crystal & space group & case & theory & remark & result \\
\hline
Na4P4O8N4H4·2H2O & C2/c, #15 & (100) slab, outermost layer a half-occupied layer of Na2H2, subsurface O & r2SCAN & - & height of occupied surface states above the valence-band maximum (VBM) 0.15 eV; directionally averaged tensile surface stress 0.5 N/m \\
Sc2Ru5GaSi2 & P4/mbm, #127 & dilute-limit Ir incorporation & r2SCAN & it replaces Ru; with a chemical potential of -0.24 eV for the replaced atom & solution enthalpy referenced to the pure solute element -0.97 eV \\
BiTa3O9 & P21/m, #11 & (001) slab, outermost layer 2 O, subsurface Bi, from the bulk band edges & r2SCAN & - & E_vac − E_CBM 3.50 eV \\
KSb & P21/c, #14 & C replacing Sb (C_{Sb}), Wyck. 4e, frac. coords [0.32, 0.6, 0.29] & r²SCAN+rVV10 with HSE06 band edges & - & transition level ε(0/1+) measured from the VBM 0.27 eV; transition level ε(0/1+) measured down from the CBM 0.96 eV; transition level ε(1−/0) measured from the VBM 0.98 eV; transition level ε(1−/0) measured down from the CBM 0.25 eV \\
CuPN2 & I-42d & Ag on Cu's site, in equilibrium with the phases into which the crystal would decompose & r²SCAN with HSE06 band edges & - & defect formation energy at mid-gap 1.01 eV \\
diamond cubic Si & Fd-3m, #227 & C interstitial defect neighboring a substitutional Au dopant (C_{i}–Au_{Si}) & HSE06 & Au_Si–C_i(-1) can rearrange into a lower defect; Au_Si–C_i can rearrange into a lower defect & transition level ε(1−/0) measured from the VBM 0.53 eV; transition level ε(1−/0) measured down from the CBM 0.61 eV; transition level ε(2−/1−) measured from the VBM 1.03 eV; transition level ε(2−/1−) measured down from the CBM 0.11 eV \\
Sr2YAlTe5 & Cmc21, #36 & Mg replacing Al (Mg_{Al}) & r²SCAN+rVV10 with HSE06 band edges & - & emission FWHM at 300 K for electron capture in charge state 0 0.43 eV \\
DyAl3Cl12 & P3112, #151 & Mg replacing Dy (Mg_{Dy}), at the defect's most favorable μ limit & r²SCAN+rVV10 with HSE06 band edges & - & E_f(q = +1, E_F = E_VBM) 1.75 eV; E_f(q = 0, E_F = E_VBM) 1.96 eV; E_f(q = -1, E_F = E_VBM) 3.18 eV \\
Al0.508Au0.492 & Fm-3m, #225 & random mixed crystal & r2SCAN & The cell didn't keep the structure that is given, since its atoms moved up to 2.1 Å from their sites and it was strained by 7%, so its values are those of a distorted form & E_f -0.24 eV atom⁻¹ \\
Cu2TiS4 & Imma, #74 & (001) slab, outermost layer Cu, subsurface 2 S & r2SCAN & - & E_vac − E_F 5.79 eV \\
LiTlS & P4/nmm & Tl on S's site, in the growth that favours it most & r²SCAN+rVV10 with HSE06 band edges & further charges may be stable & E_f(q = +3, E_F = E_VBM) -0.99 eV; E_f(q = +2, E_F = E_VBM) -0.06 eV; E_f(q = +1, E_F = E_VBM) 1.08 eV; E_f(q = 0, E_F = E_VBM) 2.58 eV; E_f(q = -1, E_F = E_VBM) 4.08 eV; E_f(q = -2, E_F = E_VBM) 5.78 eV \\
defect chalcopyrite ZnGa2Te4 & - & Si replacing Ga (Si_{Ga}), 2b site (0, 0, 0.5) & r²SCAN+rVV10 with HSE06 band edges & - & 0–0 transition energy for hole capture starting from charge state -1 1.38 eV; relaxation energy for hole capture in charge state -1 1.05 eV \\
HfP2S6 & R3, #146 & - & r²SCAN+rVV10 & - & area-normalized exfoliation energy 14.9 meV/Å²; energy of exfoliation 53 meV/atom; IE (monolayer) 6.77 eV \\
CdAl4Sb4S & R3m, #160 & Er replacing Cd (Er_{Cd}) & r²SCAN+rVV10 with HSE06 band edges & further charges may be stable; 4f levels left out & transition level ε(1−/1+) measured from the VBM 1.30 eV; transition level ε(1−/1+) measured down from the CBM 0.04 eV \\
Mg3HgSe4 & P-43m, #215 & Se interstitial (Se_{i}), at the defect's most favorable μ limit & r²SCAN+rVV10 with HSE06 band edges & - & defect formation energy at mid-gap 1.50 eV \\
tetragonal MnCuAs & P4/nmm, #129 & (100) slab, outermost layer MnCuAs, subsurface MnCuAs & r2SCAN & - & surface energy 1.03 J/m2 \\
hexagonal GeO2 & - & O-site vacancy neighboring Si replacing Ge (V_{O}–Si_{Ge}) & r2SCAN & Si_Ge–v_O(+2) may not be converged & metastable transition level ε(1+/2+) measured from the VBM 2.28 eV \\
alpha-GaN & - & Ga-site vacancy neighboring As replacing N (V_{Ga}–As_{N}) & HSE06 & As_N–v_Ga can rearrange into a lower defect & E_b for As_{N}^{0} + V_{Ga}^{1-} -> (As_{N}-V_{Ga})^{1-} (isolated defects minus complex) 3.30 eV; E_b for As_{N}^{0} + V_{Ga}^{2-} -> (As_{N}-V_{Ga})^{2-} (isolated defects minus complex) 2.62 eV; E_b for As_{N}^{0} + V_{Ga}^{3-} -> (As_{N}-V_{Ga})^{3-} (isolated defects minus complex) 1.82 eV \\
hexagonal La2O3 & P-3m1, #164 & H interstitial defect neighboring Ge replacing La (H_{i}–Ge_{La}) & PBE0 & some electrons of Ge_La–H_i(-3) may be the host's own; the host may rearrange around Ge_La–H_i(-3) & E_b for Ge_{La}^{2-} + H_{i}^{1-} -> (Ge_{La}-H_{i})^{3-} (isolated defects minus complex) -0.22 eV \\
Bi0.875Gd0.125VO4 & I41/amd, #141 & random mixed crystal & r2SCAN & - & E_f -2.26 eV atom⁻¹ \\
RuAsSe & P21, #4 & I replacing Se (I_{Se}), 2a site, fractional coordinates 0.35, 0.88, 0.88, growth limit where the defect forms most readily & r²SCAN with HSE06 band edges & further charges may be stable & E_f(q = +1, E_F = E_VBM) 1.01 eV; E_f(q = 0, E_F = E_VBM) 2.65 eV \\
PdSeO4 & C2/c, #15 & C replacing O (C_{O}), 8f (0.02, 0.23, 0.08), at equilibrium with the competing phases the host would decompose into & r²SCAN with HSE06 band edges & - & defect formation energy at mid-gap 5.35 eV \\
InAl2Sb3 & Cc, #9 & Mg replacing In (Mg_{In}), at the defect's most favorable μ limit & r²SCAN+rVV10 with HSE06 band edges & - & E_f(q = 0, E_F = E_VBM) 0.86 eV; E_f(q = -1, E_F = E_VBM) 0.89 eV \\
SrAu2SnSe4 & I222, #23 & H interstitial defect (H_{i}) & r²SCAN+rVV10 with HSE06 band edges & - & transition level ε(1−/1+) measured from the VBM 0.36 eV; transition level ε(1−/1+) measured down from the CBM 0.95 eV \\